[r²SCAN ΔSCF on r²SCAN+rVV10 geometries] bare AlN(10-10), Si atom (in Cl2HSi; bonded to H and 2 Cl, and to N of the surface) of reacted SiHCl3 (split into Cl2HSi (on Al and N) and Cl (on Al)), coverage 1.08 per nm² (remark: not checked against measurements; other products may be lower): core-level Si 2p3/2 binding-energy shift (relative to Si bonded to H and 3 Cl in gaseous SiHCl3) = -1.99 eV, initial-state part of the Si 2p3/2 shift (relative to Si bonded to H and 3 Cl in gaseous SiHCl3) = -0.58 eV, final-state (screening) part of the Si 2p3/2 shift (relative to Si bonded to H and 3 Cl in gaseous SiHCl3) = -1.41 eV
[r²SCAN ΔSCF on r²SCAN+rVV10 geometries] clean Si(100)-p(2×2) with buckled dimers, surface Si atom (bonded to 3 Si, and to Pt of the adsorbate; 0.2 Å below the adsorbate-free surface's top heavy atom) beside intact adsorbed Pt(MeCp)Me3, coverage 0.85 per nm² (remark: its lab check passed, but had no case like this; partly dissociated, with a bond stretched by over 18%; at best metastable, as a reacted form is lower): core-level Si 2p3/2 binding-energy shift (relative to the substrate's own line) = 0.49 eV, initial-state part of the Si 2p3/2 shift (relative to the substrate's own line) = 0.40 eV, final-state (screening) part of the Si 2p3/2 shift (relative to the substrate's own line) = 0.09 eV